Compound  Symmetry  System  Theory  Bader charge on a single S atom at 3.7 Å from the defect centre, the higher of 2 distinct values there [e]  net atomic charge from Bader analysis for one W atom 4.1 Å from the center of the defect [e]  W QTAIM charge (single atom, 4.2 Å from the defect centre, lower-valued of 2 site types there) [e]  Bader charge on a single W atom at 4.2 Å from the defect centre, the higher of 2 distinct values there [e]  W QTAIM charge (single atom, 4.7 Å from the defect centre, lower-valued of 2 site types there) [e]  Bader charge on a single W atom at 4.7 Å from the defect centre, the higher of 2 distinct values there [e]
tungstenite (tungsten(IV) sulfide)  P6$_{3}$/mmc  vacancy–Nb defect pair (V$_{\mathrm{W}}$–Nb$_{\mathrm{W}}$), 2H polytype, at the measured lattice, charge -1  r2SCAN  -0.61  1.47  1.34  1.46  1.34  1.46